Calculations on rhodium metal [Fm-3m] (under (111)[11-2] shear, all other stress components relaxed) with r2SCAN yield a Rh–Rh distance for the most elongated Rh–Rh neighbor pair under 0% shear strain of 2.687 Å, a Rh–Rh distance for the most elongated Rh–Rh neighbor pair under 1.4% shear strain of 2.704 Å, a Rh–Rh distance for the most elongated Rh–Rh neighbor pair under 3.5% shear strain of 2.731 Å, a Rh–Rh distance for the most elongated Rh–Rh neighbor pair under 7% shear strain of 2.778 Å, a Rh–Rh distance for the most elongated Rh–Rh neighbor pair under 10.5% shear strain of 2.831 Å and a Rh–Rh distance for the most elongated Rh–Rh neighbor pair under 12.2% shear strain of 2.859 Å.